Computed values

orthorhombic PtPd₃Ca₂As₃ (Imm2), temperature: 800 by PET-MAD, by heating in classical dynamics => onset temperature of the first change in average crystal symmetry in MD heating runs using a universal machine-learning potential 525 K